DFT results

HSE06 on r2SCAN geometries gives a Zn atom (bonded to 4 O; 3.50 Å from the defect) at interstitial H (charge -1; as a hydroxyl; nearest metals Zn at 2.6 Å, Zn at 2.6 Å, In at 2.7 Å, Ga at 2.8 Å and Ga at 3.1 Å) in low-density a-InGaZnO$_4$ model with ρ = 4.75 g·cm⁻³ (remark: such values missed their lab check; a learned potential made the glass; metals trap two of the electrons, and in HSE06 such forms are almost never as stable as charge +1) a ⁶⁷Zn quadrupole coupling constant (C_Q) of 25.7 MHz.